Computed values

| Compound | Symmetry | Functional | Mean distance from Sr to its 12 nearest neighbours [Å] |
|---|---|---|---|
| BaSrZrTiO6 | Pmmm, #47 | GGA-PBE | 2.883 |